First-principles data

* orthorhombic B3 C1 Os2 (space group Pmn21, No. 31), at a pressure of 8 GPa: GGA-PBEsol density of states within about 0.4 eV of the Fermi energy 0.353 states/eV per atom
* HfZrAs4 (space group Pmn21), +3% biaxial strain in the (100) plane: GGA-PBEsol density of states within about 0.4 eV of the Fermi energy 0.182 states/eV per atom
* WNbCrN3 (space group R32): SCAN density of states within about 0.4 eV of the Fermi energy 0.337 states/eV per atom, spin polarisation in the vicinity of the Fermi level 72.72 %, maximum site-projected spin moment 2.245 Bohr magnetons
* hexagonal Mn4 Sc1 Ta1 (space group P-6m2, No. 187), +0.8% equibiaxial strain in (0001): r²SCAN+rVV10 density of states within about 0.4 eV of the Fermi energy 1.203 states/eV per atom
* NiZnSSe (space group Cm): GGA-PBE density of states within about 0.4 eV of the Fermi energy 0.721 states/eV per atom, maximum site-projected spin moment 0.718 Bohr magnetons
* 1T-LiTiS2 (space group P-3m1): GGA-PBEsol density of states within about 0.4 eV of the Fermi energy 0.446 states/eV per atom
* simple cubic elemental antimony, initial symmetry P21/m: WC (remark: doubtful) density of states within about 0.4 eV of the Fermi energy 0.560 states/eV per atom
* trigonal C1 Si1 Sn1 Zr1 (space group P3m1, No. 156), constrained to the GeSiCSn lattice: MS2 density of states within about 0.4 eV of the Fermi energy 0.527 states/eV per atom
* hexagonal Cr1 N2 Ta1 (space group P-6, No. 174): r²SCAN+rVV10 density of states within about 0.4 eV of the Fermi energy 0.308 states/eV per atom, spin polarisation in the vicinity of the Fermi level 50.30 %, maximum site-projected spin moment 1.945 Bohr magnetons
* triclinic As4 Cd2 Ge1 Sn1 (space group P1, No. 1): r²SCAN density of states within about 0.4 eV of the Fermi energy 0.143 states/eV per atom, ΔE relative to the I-4 configuration 60.01 meV atom⁻¹
* monoclinic Co3 Ni2 Si10 (space group C2/m, No. 12): GGA-PBEsol density of states within about 0.4 eV of the Fermi energy 0.212 states/eV per atom
* monoclinic Cr1 Mo5 N8 W2 (space group Pm, No. 6), -3% axial strain along [010] at fixed cross-section: GGA-PBEsol density of states within about 0.4 eV of the Fermi energy 0.418 states/eV per atom, E_strain 19.55 meV atom⁻¹, uniaxial stress (tension positive) -22.27 GPa
* Sr2HfRuO6 (space group P4/mbm): LDA density of states within about 0.4 eV of the Fermi energy 0.360 states/eV per atom
* δ-molybdenum mononitride (space group P63mc, No. 186), +2.4% equibiaxial strain in (0001): LDA density of states within about 0.4 eV of the Fermi energy 0.391 states/eV per atom
* RuCo2PtSi8 (space group Pmmm): GGA-PBEsol density of states within about 0.4 eV of the Fermi energy 0.328 states/eV per atom
* WMo3N4 (space group Cmce): GGA-PBEsol (remark: doubtful: the cells may differ in a second way, such as a distortion that only some of them made, so their differences needn't come from the stated change) density of states within about 0.4 eV of the Fermi energy 0.471 states/eV per atom
* trigonal C3 Ge3 Nb2 Pb4 (space group P3m1, No. 156): SCAN density of states within about 0.4 eV of the Fermi energy 0.407 states/eV per atom
* NbSi7C8 (space group P3m1): GGA-PBEsol density of states within about 0.4 eV of the Fermi energy 0.132 states/eV per atom
* monoclinic Nb4 P7 Ta3 (space group C2/m, No. 12): GGA-PBE density of states within about 0.4 eV of the Fermi energy 0.490 states/eV per atom
* hexagonal C2 Si1 Ta3 (space group P63/mmc, No. 194), -0.5% equibiaxial strain in (0001): r²SCAN density of states within about 0.4 eV of the Fermi energy 0.432 states/eV per atom, E_strain 0.360 meV atom⁻¹, mean in-plane stress (negative in compression) -1.419 GPa
* monoclinic Ni1 Pd4 Si8 Ti3 (space group Pm, No. 6), [100] axis strained uniaxially by -1.5%: GGA-PBE density of states within about 0.4 eV of the Fermi energy 0.434 states/eV per atom, E_strain 1.552 meV atom⁻¹, uniaxial stress (tension positive) -2.227 GPa
* hexagonal Mo3 N7 W4 (space group P-6m2, No. 187), P-6m2-ordered, unlike-pair fraction 21%: revPBE density of states within about 0.4 eV of the Fermi energy 0.556 states/eV per atom
* monoclinic C1 Se4 Sn1 (space group C2/m, No. 12): GGA-PBE density of states within about 0.4 eV of the Fermi energy 0.385 states/eV per atom
* monoclinic Hf1 N3 Zr2 (space group C2/m, No. 12): r²SCAN density of states within about 0.4 eV of the Fermi energy 0.307 states/eV per atom, ΔE relative to the P2/m configuration -3.545 meV atom⁻¹